## surface reaction CH3OH_ads → CH2OH_ads + H_ads on single-crystal Ru(10-15)
harmonic transition-state theory on rev-vdW-DF2 results
remark: this method missed its lab check on barriers
log10 of the forward rate constant in s⁻¹ (200 °C): 9.0
log10 of the forward rate constant in s⁻¹ (300 °C): 9.5
log10 of the forward rate constant in s⁻¹ (400 °C): 9.8
log10 of the backward rate constant in s⁻¹ (300 °C, per site at unit coverages): 5.3
log10 of the reaction probability per collision from the gas (300 °C): 0.0

## formation of AlH* and N(CH3)3* from AlH(N(CH3)3)* on the (110)-oriented Mo surface
harmonic transition-state theory on RPBE//rev-vdW-DF2 results
log10 of the forward rate constant in s⁻¹ (200 °C): 0.8
log10 of the forward rate constant in s⁻¹ (300 °C): 3.0
log10 of the forward rate constant in s⁻¹ (400 °C): 4.5
log10 of the backward rate constant in s⁻¹ (300 °C, per site at unit coverages): 10.1